DFT results

aqueous Si-N scission with HF₂⁻ as the etching species (Si(NH₂)₃-NHCH₃ cluster for SiCN), 3 additional explicit water molecules, 1 M etchant, associative mechanism / r²SCAN-D4/SMD//B3LYP-D4 (remark: this method missed its lab check; the change with temperature is unreliable; ωB97M-V's Si-N barriers are far below those from measured etch rates) / log10(k_Eyring/s⁻¹) per bond at 80 °C with 1 mol/L etchant 8.0
F on O's site in a stack of orthorhombic Hf0.5Zr0.5O2 between W(001) electrodes with 6.0 more O per nm², interface 2, 1.9 Å from the electrode's outermost plane, site bonded to 1 Hf and 2 W, 7.5×10¹³ /cm² / r2SCAN (remark: one site in one model; only its sign was checked against measurements) / shift in electron barrier height (positive if the EWF increases) -0.04 eV
single Mo self-adatom on Mo(110) under 3% biaxial compression / RPBE (remark: not checked against measurements) / minimum activation energy for surface diffusion by hopping 0.561 eV
β-Si3N4(0001) with 6.0 NH2 and 6.0 NH per nm², band of the N-H stretch of NH bonded to two Si (one mode per cell) at the reacting site after the step N-H* + MoCl5 → N-MoCl4* + HCl, 1.5 nm² cell / rev-vdW-DF2 (remark: the product may have lower forms) / bond length averaged over the stretching bonds 1.026 angstrom
SiHF₃* → SiHF₂* + F* step on the Ni-terminated δ-Ni₂Si(100) slab (axes b < a < c) / r²SCAN+rVV10//rev-vdW-DF2 (remark: the same calculation in rev-vdW-DF2 missed its lab check; it probably has a faster way to split) / transition-state energy relative to the adsorbed reactant 0.91 eV / apparent activation energy relative to the gas-phase reactant -0.45 eV
aqueous conversion of [Fe(C2H6O7P2)(H2O)4] (octahedral, quintet, ligand bound by 2 phosphoryl O, protonated at alcohol O and phosphoryl O ×2) to [Fe(C2H6O7P2)(H2O)5] (octahedral, quintet, ligand bound by 1 phosphoryl O, protonated at alcohol O and phosphoryl O ×2), balanced by liquid water; ligand, in any protonation state: 1-hydroxyethane-1,1-diphosphonate / PBE0-D3(BJ)/SMD//B3LYP-D4 with no outer waters (remark: not checked against measurements) / standard Gibbs free energy change at 25 °C 17.6 kJ/mol
amorphous Ga-Zn oxide (Ga:Zn = 1:2), Ga atom (bonded to 4 O at 1.80 to 1.90 Å) (the lower in coupling of 2 such), defect-free, quenched sample 1 / HSE06 on r²SCAN geometries (remark: such values missed their lab check; a learned potential made the glass) / gallium-71 quadrupolar coupling C_Q 15.8 MHz
SiO2 on Si3N4, N atom (bonded to 2 Si at 1.62 to 1.65 Å with an angle of 140°; 3.2 Å from the defect's centre; 2.5 Å into the amorphous Si3N4 from the interface) at a Si dangling bond (backed by two N and one O) (charge -1; 0.2 Å into the amorphous Si3N4 from the interface) in a stack / HSE06 (remark: one small model of the interface) / q_IAO(N) in the ground state -1.17 e
SiC (P6₃mc), Bi_Si at the (4,4) quadruple Shockley stacking fault (4SSF) on (0001), polytype 4H, Zhdanov indices listed towards the silicon face, defect charge +1, with respect to its bulk h site on whichever side of the polar fault is lower in energy / HSE06 on r²SCAN geometries (VASP) (remark: not checked against measurements; uncertain by about 0.01 eV from the potential step across the fault) / E_site (hexagonal stacking, 0.9 Å from the fault midplane toward the anion face) 0.127 eV / site energy at 1.6 Å from the fault center toward the cation face (cubic stacking) 0.196 eV
SF₄ on the (0001) face of low-quartz SiO₂ bearing 9.7 geminal silanol groups per nm², coverage 0.70 × 10¹⁴ cm⁻², molecular state / r²SCAN+rVV10 (remark: this method missed its lab check) / binding energy to the surface (negative if bound) -0.36 eV
Σ5 (310)[001] symmetric tilt grain boundary in CsCl-type RuAl / r2SCAN / shortest Al–Al interatomic distance 2.65 angstrom / closest Al-Ru approach 2.41 angstrom / shortest Ru–Ru interatomic distance 2.57 angstrom
bare Cu(111) versus methylated amorphous SiO₂ (SiOCH model) with 2.8 Si-CH₃ per nm² and 1.4 OH per nm², initial uptake of SiH2I2 after the inhibitor aniline (100 Pa; a layer with a one-molecule gap in each cell wherever it stays), under 10 Pa of precursor / transition-state theory on r²SCAN+rVV10 (no better than guessing on published processes) (remark: this method missed its lab check on sticking probabilities; first steps on ideal surfaces, not a film's selectivity; one patch of a glass that a learned potential made; the slab may have a lower form; this approach missed its lab check on selectivity; uptake on SiOCH is rough) / log10 of the relative uptake rate on Cu(111) versus SiOCH at 250 °C 2.1 / log10 of the relative uptake rate on Cu(111) versus SiOCH at 400 °C 8.5 / log10 of the relative uptake rate on Cu(111) versus SiOCH at 550 °C 8.0
otherwise H-passivated Si(001)-2×1 surface with rebonded SB steps, reaction CH3* + H* → CH4(g) (recombinative desorption) at the two atoms of the upper terrace's last dimer (Si-CH3 and Ge-H), surface cell area 4.73 nm² / rev-vdW-DF2//r²SCAN+rVV10 (remark: r2SCAN+rVV10 missed its lab check on barriers) / reaction barrier 2.31 eV / reverse activation energy from the adsorbed products 1.18 eV
elementary step Ti(CH₃)Cl* → TiCl* + CH₃* on Al-terminated γ-phase TiAl(110) / rev-vdW-DF2 / TS Ti···C distance (bond cleavage) 3.54 angstrom / magnitude of the TS imaginary frequency with the slab atoms held fixed 51 1/cm / q_Bader(ads) at the TS -0.46 e / zero-point vibrational energy correction to the forward reaction barrier -0.02 eV
zinc cluster (n = 5) on a monolayer WSe₂ support, lowest-energy isomer identified, without surface reaction / rev-vdW-DF2 (remark: the same calculation in r2SCAN+rVV10 missed its lab check; a larger cell may hold a lower, longer shape) / binding energy per atom relative to isolated adatoms (positive = bound) 0.15 eV / adatom detachment energy (one atom, final state an isolated adatom) 0.16 eV / formation energy per atom relative to the bulk metal 0.81 eV / binding energy per atom relative to free atoms (positive = bound) 0.30 eV / E_frag (3 + 2 atoms, fragments adsorbed) 0.31 eV
gas-phase dissociative ionization e⁻ + ZnH(OSiMe3) → ZnH + OSiMe3⁺ (rearranged) + 2 e⁻ / PBE0-D3(BJ)//ωB97X-D3(BJ) (remark: not checked against measurements) / reaction threshold energy from thermochemistry at 0 K 10.42 eV
polar o-HfO₂ co-doped with cation-site Y (3.12%) and anion-site F (1.56%), all stresses relaxed to zero, one SQS model Hf₃₁YO₆₃F, homogeneous (not domain-wall) switching with polar and spacer layers swapped / r2SCAN (remark: not checked against measurements) / E_reversed − E_initial (dopants fixed in place) 15.7 meV per formula unit / P_s = ΔP/2 along the c axis 50.7 μC cm⁻²
aqueous-phase [In(NH₃)₃(H₂O)₃]3+, octahedrally coordinated, singlet spin state / ωB97M-V/SMD//B3LYP-D4 with no outer waters / partial charge on In from IAO population analysis 1.68 e / average ammine ligand charge (IAO) 0.26 e / mean net charge per inner-sphere water molecule in the intrinsic atomic orbital basis 0.18 e / IAO charge on the most positive H 0.441 e
amorphous phase of In-Ga-Zn-O with 2:1:1 cation stoichiometry, In atom (bonded to 7 O; 2.93 Å from the defect) at interstitial H (charge +1; as a hydroxyl; nearest metals Zn at 2.3 Å, In at 2.6 Å, In at 2.7 Å, In at 2.9 Å and In at 2.9 Å) / r2SCAN (remark: such values missed their lab check, which had only other elements; a learned potential made the glass; the sign means little, as η is near 1) / C_Q (e²qQ/h) of ¹¹⁵In 166 MHz / asymmetry parameter η of the electric field gradient tensor 1
MoP (P6̄m2), Cu dissolved, element-rich limits at μ_i = μ_i(pure element) or where a vacancy formation energy reaches zero, other compounds neglected / RPBE on r²SCAN geometries (remark: the same calculation in r2SCAN missed its lab check; this route is in doubt) / equilibrium activation energy for diffusion by the Mo vacancy mechanism, relative to its most stable site (Mo-rich limit) 6.74 eV / activation energy for Mo-vacancy-mediated diffusion at equilibrium under P-rich conditions, referenced to the most stable site 4.38 eV
V_O with 2 added F near the a-Al₂O₃/a-InGaZn₄O₇ interface, d_int = 0.1 Å (in a-Al₂O₃, from interface #1) / r2SCAN (remark: one site in one model; not checked against measurements) / total energy gain from adding 2 free F atoms, charge state 0 throughout 11.33 eV
CH₃F adsorbate on a fluorinated m-HfO₂(1̄11) slab, 18.3 F atoms/nm², coverage 0.76 × 10¹⁴ cm⁻², molecular state / HSE06-D3//r²SCAN+rVV10 (remark: not checked against measurements; the surface is metastable, as it has a lower form; a bond of the surface opens) / binding energy to the surface (negative if bound) -0.63 eV
Ru (Fm-3m), Te on Ru's site at the intrinsic stacking fault on (111) / RPBE on rescaled r²SCAN geometries (VASP) (remark: not checked against measurements; the reference site may not be converged) / ΔE_seg (site adjacent to the fault plane, nearest position, negative = segregation favored) 0.795 eV / segregation energy at the lowest-energy site near the fault (negative = bound) -0.024 eV
the reaction Ta(CH3O)(NH)* → Ta(NH)* + CH3O* on N-terminated ε-TaN(10-11) / rev-vdW-DF2 (remark: this method puts whole depositions too far uphill) / energy change of the surface reaction, each species adsorbed on its own 0.18 eV
(Al, Ta)-codoped t-Hf₀.₅Zr₀.₅O₂ (P42/nmc) with dopants on 6.25% and 6.25% of cation sites, respectively, ε_xx = ε_yy = +2% referred to the polar phase's (001) plane, this phase's own lowest-energy orientation, one SQS realization, Hf₁₄Zr₁₄Al₂Ta₂O₆₄ / r²SCAN+rVV10 (remark: the tetragonal cell is distorted, and is tetragonal only on average) / Ta effective coordination number 5.6 / mean bond length around Ta 1.997 angstrom / O effective coordination number 2.9 / mean bond length around O 2.088 angstrom
bare α-Al2O3(0001), ligand transfer O* + SiF4 → O-SiF3* + F*, which hands F to a top Al atom (originally bonded to 3 O), 1.37 nm² cell / r²SCAN+rVV10 (remark: the saddle may be that of another motion) / fluorine-aluminum distance in the transition-state geometry, for the bond that forms 1.66 angstrom / silicon-oxygen distance in the transition-state geometry, for the bond that forms 2.94 angstrom / Si-F separation at the saddle point (bond broken in the reaction) 3.01 angstrom / minimum possible magnitude of the TS imaginary frequency 134 1/cm
isolated O⁰–Ne⁰ atom pair, lowest-energy state found, ratio of the interatomic potential to the unscreened nuclear repulsion / scalar-relativistic r²SCAN (remark: not checked against measurements) / screening function at an interatomic distance of 2.2 Å 0.000191 / screening function at an interatomic distance of 2.4 Å 5.2e-05 / screening function at an interatomic distance of 2.6 Å -2.43e-06
gas-phase ion-pair formation e⁻ + MgCl(OiPr) → Mg(OiPr)⁺ (rearranged) + Cl⁻ + e⁻ / ωB97M-V//ωB97X-D3(BJ) (remark: not checked against measurements) / reaction threshold energy from thermochemistry at 0 K 8.30 eV
reaction cyclo[CH2CHCHCHCHCH]* → C6H6* + H* on Si-terminated hexagonal MoSi2(10-11) / rev-vdW-DF2 (remark: this method missed its lab check) / transition-state energy relative to the adsorbed reactant 0.93 eV
GaN (P6₃mc), ordered substitutional alloy with Si occupying 1/8 of the N sites, wurtzite, charge-neutral Ga₈N₇Si supercell, space group P3m1, uniaxial tension along [0001], other stress components relaxed / r2SCAN / ΔV/V_0 at 10% tensile strain 6.9 % / ΔV/V_0 at 10.3% tensile strain 7.1 % / ΔV/V_0 at 12.5% tensile strain 9.9 %
dissociation of gas-phase BiCl₃⁺ into BiCl₂⁺ and Cl / ωB97M-V//ωB97X-D3(BJ) (remark: not checked against measurements) / energy change on dissociation at 0 K 0.92 eV
gas-phase reaction LaCp2(NiPr2) → LaCp2 + NiPr2 / a collision-limit estimate on r²SCAN-D4//PBE0-D3(BJ) (remark: not checked against measurements) / log10 of an upper bound on the high-pressure rate constant in s⁻¹ at 200 °C -16.1 / log10 of an upper bound on the high-pressure rate constant in s⁻¹ at 300 °C -9.8 / log10 of an upper bound on the high-pressure rate constant in s⁻¹ at 400 °C -5.4